Computed values

At the r²SCAN level, Sc3Ir3Rh3AlGa2 (Imm2) shows a V/N of 15 Å3/atom.
At the rev-vdW-DF2 level, SnSSe (No. 31) shows a V/N of 25 Å3/atom.